Calculated properties

According to DFT (r2SCAN), an In atom (bonded to 6 O; 3.88 Å from the defect) at an O vacancy (charge 0; the missing O was bonded to 1 In and 2 Ga; nearest metals Ga at 1.6 Å, In at 1.7 Å, Ga at 1.9 Å, Ga at 3.0 Å and Ga at 3.4 Å) in amorphous In-Ga mixed oxide with a molar In-to-Ga ratio of 1:2 (remark: not checked against measurements; a learned potential made the glass; with the core hole its sign may differ) has an initial-state In 1s binding-energy shift (relative to its element's mean in the defect-free film) of 0.09 eV and an initial-state In 1s binding-energy shift (relative to the same atom without the defect) of -0.10 eV.
At the DFT (r2SCAN) level, an In atom (bonded to 5 O and 1 H; to 6 O without the defect; 2.03 Å from the defect) at an O vacancy holding two H (charge +2; as one H on metal and a hydroxyl; the missing O was bonded to 3 In and 1 Zn; nearest metals Zn at 1.8 Å, In at 2.2 Å, In at 2.3 Å, In at 2.8 Å and In at 3.0 Å) in amorphous In-Zn mixed oxide with a molar In-to-Zn ratio of 1:1 (remark: not checked against measurements; a learned potential made the glass; without the cell's charged background, about 0.2 eV higher per unit of positive charge; with the core hole its sign may differ) shows an initial-state In 1s binding-energy shift (relative to its element's mean in the defect-free film) of 0.53 eV and an initial-state In 1s binding-energy shift (relative to the same atom without the defect) of 0.42 eV.
At the DFT (r2SCAN) level, an In atom (bonded to 6 O; 3.78 Å from the defect) at an O vacancy (charge 0; the missing O was bonded to 1 Ga and 3 Zn; nearest metals Ga at 1.6 Å, Zn at 1.7 Å, Zn at 1.9 Å, Zn at 2.4 Å and Zn at 3.4 Å) in amorphous indium gallium zinc oxide with an atomic ratio of In:Ga:Zn = 2:1:3 (remark: not checked against measurements; a learned potential made the glass; with the core hole its sign may differ) shows an initial-state In 1s binding-energy shift (relative to its element's mean in the defect-free film) of -0.23 eV and an initial-state In 1s binding-energy shift (relative to the same atom without the defect) of 0.01 eV.
At the DFT (r2SCAN) level, an In atom (bonded to 4 O; to 5 O without the defect; 2.37 Å from the defect) at an O vacancy holding one H (charge +1; as H on metal; the missing O was bonded to 2 In and 2 Ga; nearest metals Ga at 1.9 Å, Ga at 2.2 Å, In at 2.4 Å, In at 2.4 Å and Zn at 3.5 Å) in amorphous indium gallium zinc oxide with an atomic ratio of In:Ga:Zn = 2:3:1 (remark: not checked against measurements; a learned potential made the glass; without the cell's charged background, about 0.2 eV higher per unit of positive charge; with the core hole its sign may differ) shows an initial-state In 1s binding-energy shift (relative to its element's mean in the defect-free film) of 0.76 eV and an initial-state In 1s binding-energy shift (relative to the same atom without the defect) of 0.48 eV.
At the DFT (r2SCAN) level, an In atom (neighbours O at 2.09, 2.12, 2.18 and 2.18 Å; H at 1.81 Å; nearest metal Zn at 2.87 Å; 1.81 Å from the defect) at interstitial H (charge -1; as H on metal; nearest metals In at 1.8 Å, Zn at 1.9 Å, Ga at 2.7 Å, Zn at 2.8 Å and In at 3.6 Å) in amorphous indium gallium zinc oxide with an atomic ratio of In:Ga:Zn = 2:1:2 (remark: not checked against measurements; a learned potential made the glass; usually not the lowest form at this charge; includes a lasting rearrangement of the glass; without the cell's charged background, about 0.2 eV higher per unit of positive charge; with the core hole its sign may differ) shows an initial-state In 1s binding-energy shift (relative to its element's mean in the defect-free film) of 0.21 eV and an initial-state In 1s binding-energy shift (relative to the same atom without the defect) of 0.06 eV.
According to DFT (r2SCAN), an In atom (bonded to 6 O; 2.74 Å from the defect) at interstitial H (charge -1; as a hydroxyl; nearest metals In at 2.5 Å, Zn at 2.6 Å, In at 2.7 Å, In at 2.7 Å and Zn at 2.8 Å) in amorphous indium gallium zinc oxide with an atomic ratio of In:Ga:Zn = 1:2:1 (remark: not checked against measurements; a learned potential made the glass; it may ionize in a larger cell; metals trap two of the electrons, and in HSE06 such forms are almost never as stable as charge +1; includes a lasting rearrangement of the glass; without the cell's charged background, about 0.2 eV higher per unit of positive charge; with the core hole its sign may differ) has an initial-state In 1s binding-energy shift (relative to its element's mean in the defect-free film) of 0.10 eV and an initial-state In 1s binding-energy shift (relative to the same atom without the defect) of 0.46 eV.
At the DFT (r2SCAN) level, an In atom (bonded to 6 O; to 5 O without the defect; 2.91 Å from the defect) at interstitial H (charge -1; as a hydroxyl; nearest metals Ga at 2.6 Å, In at 2.7 Å, In at 2.9 Å, In at 2.9 Å and Ga at 2.9 Å) in amorphous In-Ga mixed oxide with a molar In-to-Ga ratio of 1:1 (remark: not checked against measurements; a learned potential made the glass; metals trap two of the electrons, and in HSE06 such forms are almost never as stable as charge +1; without the cell's charged background, about 0.2 eV higher per unit of positive charge; with the core hole its sign may differ) shows an initial-state In 1s binding-energy shift (relative to its element's mean in the defect-free film) of 0.42 eV and an initial-state In 1s binding-energy shift (relative to the same atom without the defect) of 0.18 eV.
According to DFT (r2SCAN), an In atom (bonded to 6 O; 3.44 Å from the defect) at an O vacancy holding one H (charge -1; as H on metal; the missing O was bonded to 1 In and 2 Ga; nearest metals In at 1.5 Å, Ga at 2.1 Å, Ga at 2.1 Å, In at 3.2 Å and Ga at 3.4 Å) in amorphous In-Ga mixed oxide with a molar In-to-Ga ratio of 2:1 (remark: not checked against measurements; a learned potential made the glass; the structure isn't a minimum in HSE06; it may ionize in a larger cell; metals trap two of the electrons, and in HSE06 such forms are almost never as stable as charge +1; without the cell's charged background, about 0.2 eV higher per unit of positive charge; with the core hole its sign may differ) has an initial-state In 1s binding-energy shift (relative to its element's mean in the defect-free film) of -0.27 eV and an initial-state In 1s binding-energy shift (relative to the same atom without the defect) of -0.17 eV.